Q: What does r2SCAN give for Y₆Ge₂AsS₃ [C2/m, No. 12]?
A: The unscreened intraband plasma energy is 3.31 eV, the minimum unscreened plasma energy over polarizations is 3.21 eV, the lowest plasmon excitation energy is 16.41 eV, the opaque-surface solar absorptance α_sol is 63 %, the visible light transmittance of a 10 nm film is 46 % and the width of the hyperbolic frequency range is 0.00 eV.

Q: What does r2SCAN+SOC give for SnCs₂Sb₂ [Ibam, No. 72]?
A: The valence-band spin splitting is 0.00 meV, the coefficient α of the SOC-induced valence-band spin splitting is 0.00 eV Å, the spin-splitting energy ΔE (CB) is 0.00 meV and the SOC-induced spin-splitting parameter α (conduction band) is 0.00 eV Å.